Simulation summary

When single cadmium adatom on suspended monolayer MoTe$_{2}$ (1H polytype) without defects (as adsorbed) is calculated with r2SCAN+rVV10, the Bader charge of Cd is 0.05 e, the Hirshfeld moment of Cd is 0.00 μB, the net spin moment is 0 μB and the shortest Cd-Te distance is 3.62 Å.
When the band of the rock of NH2 bonded to Si (2 modes per cell) at the reacting site before the step N-H* + SiMe3Cl → N-SiMe2Cl* + CH4 on β-Si$_{3}$N$_{4}$(0001) with NH$_{2}$ and NH coverages of 6.0 and 6.0 nm⁻² (A$_{cell}$ = 1.5 nm²) is calculated with GGA-PBEsol (remark: not checked against measurements; less sure, as it couples to atoms that were held; rough, from few k-points), the infrared intensity (per cell, summed over both in-plane directions) is 210 km/mol.